Calculated properties

| crystal | symmetry | system | functional | remark | highest Γ-point phonon frequency [1/cm] |
|---|---|---|---|---|---|
| Ta-V compound Ta2V3 | #69 | external pressure of 4 GPa | PBEsol | without LO-TO splitting | 259 |